N replacing one Si atom near the interface of the HfO2/Si(001) stack after H addition, interface 2 (lower Si(001) face in contact with HfO2), 8.2 Å into the Si by hybrid DFT (HSE06) (remark: one site in one model; the passivant doesn't stay bonded at the defect; not checked against measurements) → binding energy of H relative to a free H atom (positive if bound), charge state 0 before and after binding 2.90 eV, E_bind (isolated H atom reference, EF = E_VBM(Si), > 0 if bound) 2.52 eV, binding energy relative to an isolated H atom with the Fermi level at Si midgap (positive = bound) 2.90 eV, binding energy referenced to a single H atom in vacuum (n-type limit with EF at the Si CBM, positive for exothermic binding) 2.72 eV
RuTi (Pm-3m), Si diffusing by the vacancy mechanism, substitutional on the Ti site, paired with a Ti vacancy, chemical potentials limited by the elemental phases or spontaneous vacancy formation, competing compounds neglected by PBEsol on r2SCAN geometries (remark: the same calculation in r2SCAN missed its lab check; an upper bound; diffusion in real samples may be far faster) → diffusion activation energy at the equilibrium vacancy concentration under Ru-rich conditions 4.92 eV, diffusion activation energy at the equilibrium vacancy concentration under Ti-rich conditions 6.43 eV
the gas-phase insertion Ta(CH3)3Cl2 + GeH2 → Ta(GeH2CH3)(CH3)2Cl2 by ωB97X-D3(BJ) → Hirshfeld partial charge on Ta in the reaction product 0.57 e, Hirshfeld partial charge on Ge in the reaction product 0.14 e
alpha-Al2O3, Ge–Zn defect pair (Ge_{Al}–Zn_{Al}), charge -1, spin 1/2, about C3 symmetry, nucleus: O with 3 Al at 1.82 to 1.93 Å and 1 Ge at 2.07 Å, 2.07 Å from the atom with the most spin, mean of 3 alike by hybrid DFT (HSE06) (remark: this charge is never the stable one) → ¹⁷O principal hyperfine coupling constant (smallest in magnitude) -113 MHz, intermediate-magnitude principal value of the ¹⁷O hyperfine tensor -113 MHz, ¹⁷O A-tensor eigenvalue of largest magnitude -169 MHz, core contribution to the ¹⁷O Fermi contact term 13.6 MHz